GGA-PBEsol gives U4PdPt3Au16 (P-43m) (remark: doubtful: the cell and its end members may not have kept one structure) an alloy formation enthalpy from the F-43m parent compounds UPdAu4 and UPtAu4 of -9.958 meV per atom.